{"formula": "ordered Sn0.5Ge0.25Si0.25", "sg": "R3m, no. 160", "case": "Ga_Sn (next to 1 Si and 3 Sn), 1 out of 14", "xc": "PBE", "lattice constant a [Å]": 4.268, "lattice constant c [Å]": 21.69, "mean distance from the doped site to its 4 nearest neighbours [Å]": 2.573, "change in volume per atom [%]": -2.182}
{"formula": "GaSe", "sg": "C2/m, no. 12", "case": "2D form, 3 ML", "xc": "r²SCAN+D3(BJ)", "mean distance to the nearest neighbour [Å]": 2.445, "height between the outermost atoms [Å]": 14.15, "mean spacing of the layers [Å]": 5.493}
{"formula": "Sc3Y2N5", "sg": "R-3m, no. 166", "case": "V_N^{×} (site 2 of 3), 30-atom supercell, referenced to the pure elements", "xc": "revPBE", "remark": "doubtful: it includes the strain energy of another functional's geometry", "formation energy [eV]": 3.41}
{"formula": "Pt3TeS3Se2", "sg": "Cm", "case": "neutral Se vacancy (site 2 of 2), 27-atom cell", "xc": "PBE+D3(BJ)", "mean outward shift of the defect site's first shell of neighbours [Å]": -0.036, "largest shift of a host atom [Å]": 0.092}